First-principles data

PBEsol predicts that substitutional Mn on the Ni site at the Σ5(210)[001] symmetric tilt grain boundary of CsCl-type NiAl (1.36 solutes per nm² of boundary) (remark: not checked against measurements) has a segregation energy from the same sort of site in bulk NiAl (negative if bound) (most stable site) of -0.20 eV.